SiP2O7 in Pa-3 / r2SCANh (remark: the highest of several) / LO phonon frequency at Γ: 1367 cm-1
sellaite (MgF$_{2}$) / RPBE (remark: the highest of several in any direction) / LO phonon frequency at Γ: 572 cm-1
Al$_{2}$MgO$_{4}$ spinel / revPBE+D3 (remark: the highest of several) / LO phonon frequency at Γ: 838 cm-1
xenotime YPO4 in I41/amd / BLYP (remark: the highest of several in any direction) / LO phonon frequency at Γ: 1114 cm-1
rock-salt EuS in Fm$\bar{3}$m / rVV10 (remark: the same as its TO mode, since it is a metal in this method) / LO phonon frequency at Γ: 207 cm-1 [experiment: zone-centre LO phonon = 33 meV (approximate value)]